[B2GP-PLYP-D3(BJ)//ωB97X-D3(BJ)] gas-phase dissociative ionization e⁻ + CoCl2(thf) → CoCl(thf)⁺ + Cl + 2 e⁻, thf: tetrahydrofuran (remark: not checked against measurements): thermochemical threshold energy at 0 K = 10.66 eV
[r²SCAN+rVV10] β-Si3N4(0001) with 6.0 NH2 and 6.0 NH per nm², reaction N-Ta(NtBu)(NEt2)2* + N2H4 → N-Ta(NtBu)(NEt2)(NHNH2)* + HNEt2 (co-reactant's ligand exchange; following N-H* + Ta(NtBu)(NEt2)3 → N-Ta(NtBu)(NEt2)2* + HNEt2; the grafted Ta is bonded to one NH of the surface), 1.50 nm² cell: highest occupied level of the slab (before the step, relative to vacuum) = -4.28 eV, lowest unoccupied level of the slab (before the step, relative to vacuum) = -0.68 eV, change in the cell's outward dipole (at the transition state, from the surface before the step) = -0.08 e Å
[r²SCAN on HSE06 geometries] wurtzite AlN [P63mc], C on N's site next to Sc on Al's site, charge 0, spin 1/2, about C3v symmetry, nucleus: N with 4 Al at 1.88 to 1.90 Å, 3.16 Å from the atom with the most spin, mean of 6 alike (remark: in a test radical the isotropic part was over 25% off the all-electron value): isotropic ¹⁴N hyperfine coupling a = -0.49 MHz, axial ¹⁴N hyperfine coupling b (A∥ = a + 2b) = 0.12 MHz
[ωB97M-V/SMD//B3LYP-D4] HBr attack on an Al(OH)2(H2O)-OAl(OH)2(H2O) cluster representing Al2O3 with Al–O bond rupture in aqueous medium, with 3 extra waters treated explicitly, 1 mol L⁻¹ preassembled etchant, direct pathway involving no adduct (remark: this method missed its lab check; the metal has fewer neighbors than in many solids, so may react far more easily than its film; the metal may hold too few waters; ωB97M-V's barriers on metals are below measured ones; forms with a further bridge, which can be much lower, were left out): Gibbs energy barrier at 25 °C (largest rise from the reactants or any minimum reached first) = 64.5 kJ/mol, log10 of the Eyring rate per bond in s⁻¹ (25 °C, 1 mol/L of preassociated etchant) = 1.5
[PBEsol] Q³ α-cristobalite SiO2(101) surface (4.9 SiOH nm⁻²), band of the Si-O stretch of O bonded to Hf and Si (mixed with the Hf-O stretch of O bonded to Hf and Si; motion of the slab's own bonds; one mode per cell) at the reacting site after the step O-HfCl3* + HCOOH → O-HfCl2(O2CH)* + HCl (earlier: HfCl4 binds at O-H and loses Cl as HCl), 1.6 nm² per periodic cell (remark: not checked against measurements; another conformer than in r2SCAN+rVV10; the product may have lower forms): infrared intensity (per cell, field normal to the surface) = 360 km/mol
[PBE0-D3(BJ)/SMD//B3LYP-D4] the aqueous oxidation of the Ge-Si bond of GeH(SiH3)2-SiH3 (a cluster model of SiGe) by H2SO5, 3 further explicit waters, etchant at 1 mol/L, its parts already together, one-step oxidation (remark: this method missed its lab check): Gibbs energy of the reactant complex relative to the separated reactants (25 °C) = 37.9 kJ/mol, Gibbs energy of the transition state relative to the separated reactants (Ge-O forms, Si-O forms, Ge-Si breaks, O-O breaks and H transfer, 25 °C) = 106.8 kJ/mol, Gibbs energy of the product complex relative to the separated reactants (25 °C) = -392.5 kJ/mol
[binary-encounter-Bethe (BEB) theory on G0W0 levels//ωB97X-D3(BJ)] gaseous FeI(CO)4, name: tetracarbonyliodoiron (remark: not checked against measurements): peak total electron-impact ionization cross section = 20.2 Å², electron energy at the peak of the ionization cross section = 88 eV
[r²SCAN-D4/SMD//B3LYP-D4] breaking of the Si-Si bond in SiH(NH2)2-SiH3 by HF in water (silicon-rich nitride modelled as a cluster), plus 3 explicit H2O, etchant conc. 1 M, proceeding associatively (remark: this method missed its lab check): Gibbs energy of the fourth transition state relative to the separated reactants (Si-Si breaks, 25 °C) = -20.5 kJ/mol, Gibbs energy of the fourth intermediate relative to the separated reactants (with the bond broken and a new group on the center, 25 °C) = -53.8 kJ/mol, Gibbs energy of the fifth transition state relative to the separated reactants (H transfer, 25 °C) = -57.6 kJ/mol, Gibbs energy of the product complex relative to the separated reactants (25 °C) = -175.1 kJ/mol
[HSE06 on r²SCAN geometries] amorphous ternary oxide containing indium and zinc in a mole ratio of 5 to 1, H atom (neighbours In at 1.77 Å (which has 4 O), In at 1.97 Å (5 O); nearest O at 2.61 and 2.70 Å) at an O vacancy holding one H (charge -1; as H on metal; the missing O was bonded to 3 In; nearest metals In at 1.9 Å, In at 2.0 Å, In at 3.4 Å, In at 3.5 Å and Zn at 3.5 Å) (remark: such values missed their lab check, which had only other elements; a learned potential made the glass; it may ionize in a larger cell; metals trap two of the electrons, and in HSE06 such forms are almost never as stable as charge +1): quadrupole coupling C_Q of ²H = 0.078 MHz, field-gradient asymmetry η = 0.13
[HSE06 on r²SCAN geometries] InP [F-43m], Ga on In's site at the P core of the 30° Shockley partial, Burgers vector 1/6⟨112⟩, line along ⟨110⟩, glide plane (111), core structure: glide set, with its core atoms paired along the line, one defect per 16.7 Å of line (remark: not checked against measurements): most stable charge state (at the core, Fermi level at mid-gap) = 0.00 e, most stable charge state (in the bulk, Fermi level at mid-gap) = 0.00 e
[DD-PBE0] interstitial H in amorphous In-Sn-Zn oxide (In:Sn:Zn = 4:1:1), 150-atom sample no. 2, Fermi level at the conduction band minimum, against ½H2 (remark: a learned potential made the glass; the activation energy is too high, to judge by measurements on In-Ga-Zn oxides): lowest formation energy plus long-range migration barrier (charge +1) = -0.12 eV
[LAK on r²SCAN geometries] amorphous ternary oxide containing indium and gallium in a mole ratio of 1 to 1, O atom (bonded to 3 In and 1 Ga; 3.34 Å from the defect) at an O vacancy (charge 0; the missing O was bonded to 1 In and 2 Ga; nearest metals Ga at 1.5 Å, In at 1.6 Å, Ga at 2.6 Å, Ga at 3.3 Å and In at 3.4 Å) (remark: such values missed their lab check; a learned potential made the glass): quadrupole coupling C_Q of ¹⁷O = 1.62 MHz